Simulation summary

compound, system, method, remark, core-level Ga 2p binding-energy shift (relative to its element's mean in the defect-free film) [eV]
non-crystalline InGaZnO4, "Ga atom (with a share of the trapped electrons; neighbours O at 1.93, 1.94 and 2.05 Å; nearest metal Zn at 2.70 Å; 1.95 Å from the defect) at an O vacancy holding one H (charge -1; as H on metal; the missing O was bonded to 1 In, 2 Ga and 1 Zn; nearest metals Ga at 2.0 Å, Zn at 2.0 Å, Ga at 2.2 Å, In at 2.4 Å and Zn at 3.3 Å)", LAK ΔSCF on r2SCAN geometries, "not checked against measurements; a learned potential made the glass; it may ionize in a larger cell; metals trap two of the electrons, and in HSE06 such forms are almost never as stable as charge +1; without the cell's charged background, about 0.2 eV higher per unit of positive charge", -0.62